PdZnP4 in Pc, -1% uniaxial strain along [001] by DFT-PBEsol -> electron effective mass m* 0.29 m0